Ti1 Zr2 (P6/mmm, hexagonal) was studied in DFT (PBEsol), where its ΔHf equals 0.05 eV per atom.
Ge3Sn (R3m) was studied in hybrid DFT (HSE06), where its density of electronic states g(E) within roughly 0.2 eV on either side of the Fermi level equals 0.017 states/eV per atom.